Calculated properties

GLLB-SC gives Ga5AlP6 (space group P3m1) (+1% uniaxial strain along [1-100]) a directionally averaged hole effective mass (harmonic mean) of 0.308 m0.
WC predicts that La2Ti2O7 (space group Cmc21) (remark: doubtful) has a directionally averaged hole effective mass (harmonic mean) of 3.711 m0.
DFT (PBEsol) predicts that TiSiC2 (space group P6_3mc) (+1.12% shear, axes [1-100] and [0001]) has a directionally averaged hole effective mass (harmonic mean) of 0.560 m0.
TPSS gives Ba2SnTiO6 (space group P4/mmm) (biaxially strained by -1% in the (001) plane) a directionally averaged hole effective mass (harmonic mean) of 1.311 m0.